Computed values

We ran DFT-r2SCAN on CaSc (P4/nmm, #129) and found that its field gradient Vzz (Ca) is -0.96 ×10²¹ V/m², its field gradient's asymmetry (Ca) is 0.00, its quadrupole coupling size (Ca) is 0.947 MHz, its highest NQR line (Ca) is 0.203 MHz, its field gradient Vzz (Sc) is 1.77 ×10²¹ V/m² and its field gradient's asymmetry (Sc) is 0.00.
We ran DFT-r2SCAN on TiVIr6 (P4/mmm, #123) and found that its states at the Fermi level is 0.46 per eV per atom.